Computed values

According to r2SCAN+rVV10//rev-vdW-DF2, the reaction Ir(cod)(Cp)* → Ir(cod)* + (Cp)* on Ir(111) precovered with 5.6 NH per nm² (1.61 nm² cell, cod: 1,5-cyclooctadiene) (remark: the same calculation in rev-vdW-DF2 missed its lab check on clean surfaces' barriers; the layer has a lower arrangement that the search missed; the search may have missed a lower arrangement of the layer; the saddle is mainly another motion than the bond's breaking; it binds differently on the clean surface; the clean surface's value is doubtful) has a transition-state destabilisation relative to the clean surface, both energies referenced to the gas (positive = less stable) of 0.84 eV. According to RPBE, a regular near-interface Si-O bond for (100)-oriented orthorhombic HfO2 on amorphous SiO2 (0.6 Å into the amorphous SiO2 from interface 1, total charge 0, reaction: among the atoms of Si-O + H2O, a step that breaks Hf-O, Hf-O and O-H and forms Hf-O and O-H) (remark: one path at one site in one model; a more direct path may be much lower; not checked against measurements) has a forward reaction barrier of 2.04 eV and a reverse activation energy of 0.44 eV.